Calculated properties

PBEsol run on Ru-Au-Zn compound RuAuZn₂ (Fm3̄m) (remark: without LO-TO splitting) finished: maximum zone-center phonon frequency (no LO-TO splitting) = 206 cm-1
rev-vdW-DF2 run on Sr-Rh-Sn compound Sr₂Rh₃Sn (R3̄m) finished: volume = 20.5 Å³/atom
r2SCAN run on pyrite-type PbO2 (Pa-3), +4.5% shear strain between [110] and [001] finished: energy difference ΔE with respect to the unstrained lattice = 6.057 meV per atom, τ = 3.343 GPa
HSE06 run on V4Mo3W (Fmmm) finished: calculated E_gap = 0.00 eV